2 added H at a regular Ge-Ge bond near the GeO2/Ge(001) interface, 1.1 Å into the Ge from interface 1 by HSE06 (remark: one site in one model; the passivant doesn't stay bonded at the defect; its depth differs with its charge; this method missed its lab check) → isotropic Ge-73 hyperfine coupling of the atom with the most spin (charge state +1) -389.1 MHz